DFT results

4H-silicon carbide, hydrogen–magnesium defect pair (H_i–Mg_Si), on the quasi-cubic site of Si, net spin 2 μB at charge +1 and 1 μB at charge 0, in a metastable form at charge +1 by r2SCAN (remark: one charge would lose its carrier to a band; such values missed their lab check) => relaxation energy (charge +1, from the geometry of charge 0) 0.18 eV, Huang Rhys factor (charge +1, from the geometry of charge 0) 3.0, effective phonon energy (charge +1, along the +1/0 configuration coordinate) 39 meV, relaxation energy (charge 0, from the geometry of charge +1) 0.19 eV, Huang Rhys factor (charge 0, from the geometry of charge +1) 3.2, effective phonon energy (charge 0, along the +1/0 configuration coordinate) 43 meV
corundum (alumina), arsenic dopant on an aluminum site, net spin 1 μB at charge -1 and 0 μB at charge -2 by DD-r2SCAN (remark: such values missed their lab check) => relaxation energy (charge -1, from the geometry of charge -2) 1.79 eV, Huang Rhys factor (charge -1, from the geometry of charge -2) 37, effective phonon energy (charge -1, along the -1/-2 configuration coordinate) 41 meV, relaxation energy (charge -2, from the geometry of charge -1) 1.57 eV, Huang Rhys factor (charge -2, from the geometry of charge -1) 34, effective phonon energy (charge -2, along the -1/-2 configuration coordinate) 38 meV
α-quartz silica, carbon–arsenic defect pair (C_O–As_Si), net spin 1 μB at charge 0 and 0 μB at charge -1 by HISS (remark: it has rearranged away from the named sites; such values missed their lab check) => relaxation energy (charge 0, from the geometry of charge -1) 1.27 eV, Huang Rhys factor (charge 0, from the geometry of charge -1) 30, effective phonon energy (charge 0, along the 0/-1 configuration coordinate) 34 meV, relaxation energy (charge -1, from the geometry of charge 0) 1.27 eV, Huang Rhys factor (charge -1, from the geometry of charge 0) 28, effective phonon energy (charge -1, along the 0/-1 configuration coordinate) 37 meV
w-aluminum nitride, vacancy–hafnium defect pair (V_N–Hf_Al), net spin 0 μB at charge +2 and 1 μB at charge +1 by DD-r2SCAN (remark: the pair isn't bound at some charges; such values missed their lab check) => relaxation energy (charge +2, from the geometry of charge +1) 0.75 eV, Huang Rhys factor (charge +2, from the geometry of charge +1) 15, effective phonon energy (charge +2, along the +2/+1 configuration coordinate) 43 meV, relaxation energy (charge +1, from the geometry of charge +2) 0.77 eV, Huang Rhys factor (charge +1, from the geometry of charge +2) 14, effective phonon energy (charge +1, along the +2/+1 configuration coordinate) 45 meV